Sc4ZrNi2Bi (space group Fmmm), Sn substituting for Bi, 1 in 4 by HSE => average DOS within approximately ±0.4 eV of the Fermi level 0.650 states/eV per atom
monoclinic Pt7NiSi8 (space group Pm, monoclinic), Ga_Pt (site 7 of 7), 1 in 14 by HSE => average DOS within approximately ±0.4 eV of the Fermi level 0.232 states/eV per atom